DFT results

r2SCAN+rVV10 gives BiAsS3 (space group P21/c) a formation energy of -0.27 eV/atom. r2SCAN meta-GGA predicts that Fe3Zn (space group P42/mcm) has a formation energy of 0.01 eV/atom. r2SCAN meta-GGA predicts that ErPdGa2 (space group Cmcm) has a formation energy of -0.86 eV/atom. r2SCAN+rVV10 gives AgHf2Te4 (space group P2/m) a formation energy of -0.74 eV/atom. r2SCAN meta-GGA gives PbZn2GeO6 (space group R3) a formation energy of -1.44 eV/atom. r2SCAN+rVV10 predicts that K2HgTiTe4 (space group I-42m) has a formation energy of -0.84 eV/atom. HSE06 hybrid DFT gives AuSc18Ga5O36 (space group P-3) a formation energy of -3.17 eV/atom. r2SCAN meta-GGA predicts that Cu11Au7Si2 (space group P1) has a formation energy of -0.02 eV/atom. r2SCAN+rVV10 predicts that Ba2CuSi (space group R3m) has a formation energy of -0.31 eV/atom. r2SCANh predicts that zinc tantalate (ZnTa2O6) (space group P321) has a formation energy of -2.78 eV/atom. r2SCAN meta-GGA predicts that Tc3Ge5 (space group P-4n2) has a formation energy of -0.20 eV/atom. r2SCAN meta-GGA gives PbAl4O7 (space group C2/c) a formation energy of -2.93 eV/atom.